Calculated properties

[r2SCAN] Ru/a-HfSiO4 stack (remark: a learned potential made the glass): work function of the metal surface exposed by separating the interface = 4.514 eV, work per unit area to separate the interface without relaxation = 1.020 J/m²
[r²SCAN+rVV10 with HSE06 band edges] molybdite-structured MoO3(100)–Ag(111) interface: n-type Schottky barrier = 0.40 eV
[r²SCAN+rVV10] Pbca HfO2(001) on Pmc21 ScAlN2(010) [wurtzite (10-10)]: ideal work of separation = 2.24 J/m², shortest distance across the interface = 2.02 angstrom, interfacial dipole = 2.05 eV
[a dielectric-dependent hybrid + spin-orbit coupling] interface of K0.5Ag0.5NbO3 with LaScO3 on LaScO3(001) (remark: this method failed a lab check: barrier for electrons): barrier height for electrons going from K0.5Ag0.5NbO3 to LaScO3 = 3.023 eV